Computed values

compound; space group; case; theory; result
Pd5CuCd3; I4mm; spin-orbit: if heavy; r2SCAN meta-GGA; "ρ_ph(300 K) along the best-conducting direction (r2SCAN, SOC-corrected where applicable) 3.46 μΩ-cm; maximum-to-minimum directional resistivity ratio from r2SCAN with any spin-orbit coupling correction 1.07; electrical resistivity due to phonon scattering at 77 K in the Ziman approximation, using r2SCAN with any correction for spin-orbit interaction 0.67 μΩ-cm; r2SCAN phonon-limited temperature coefficient of resistivity α at 300 K with any correction for spin-orbit coupling 0.350 % per K; Drude scattering time τ at 300 K 37.2 fs; r2SCAN plasma frequency 6.11 eV"
GaNi₂As; Pmn2₁; spin-orbit: if heavy; r2SCAN meta-GGA; "ρ_ph(300 K) along the best-conducting direction (r2SCAN, SOC-corrected where applicable) 14.52 μΩ-cm; maximum-to-minimum directional resistivity ratio from r2SCAN with any spin-orbit coupling correction 1.06; electrical resistivity due to phonon scattering at 77 K in the Ziman approximation, using r2SCAN with any correction for spin-orbit interaction 2.32 μΩ-cm; r2SCAN phonon-limited temperature coefficient of resistivity α at 300 K with any correction for spin-orbit coupling 0.363 % per K; r2SCAN Drude scattering time τ of electrons at 300 K, including any SOC correction 17.2 fs; Drude plasma energy at the r2SCAN level, with any correction for the spin-orbit interaction 4.35 eV"
BeMnB₃; P2₁/m; spin-orbit: if heavy; r2SCAN meta-GGA; "ρ_ph(300 K) along the best-conducting direction (r2SCAN, SOC-corrected where applicable) 18.69 μΩ-cm; maximum-to-minimum directional resistivity ratio from r2SCAN with any spin-orbit coupling correction 6.74; electrical resistivity due to phonon scattering at 77 K in the Ziman approximation, using r2SCAN with any correction for spin-orbit interaction 2.21 μΩ-cm; phonon-limited temperature coefficient of resistivity α (300 K) 0.523 % per K; r2SCAN Drude scattering time τ of electrons at 300 K, including any SOC correction 27.9 fs; Drude plasma energy at the r2SCAN level, with any correction for the spin-orbit interaction 2.05 eV"
GaY₅Se₄; I4/m; spin-orbit: if heavy; r2SCAN meta-GGA; "ρ_ph(300 K) along the best-conducting direction (r2SCAN, SOC-corrected where applicable) 24.25 μΩ-cm; maximum-to-minimum directional resistivity ratio from r2SCAN with any spin-orbit coupling correction 1.26; electrical resistivity due to phonon scattering at 77 K in the Ziman approximation, using r2SCAN with any correction for spin-orbit interaction 4.51 μΩ-cm; r2SCAN phonon-limited temperature coefficient of resistivity α at 300 K with any correction for spin-orbit coupling 0.358 % per K; r2SCAN Drude scattering time τ of electrons at 300 K, including any SOC correction 12.2 fs; r2SCAN plasma frequency 3.77 eV"